Calculated properties

zinc blende GaAs (space group #216), vacancy-O pair (V_{Ga}–O_{As}), charge 0, spin 1, about Cs symmetry
functional: HSE06
net spin on all the As atoms: 1.69 electrons
net spin on all the Ga atoms: 0.30 electrons
net spin on all the O atoms: 0.00 electrons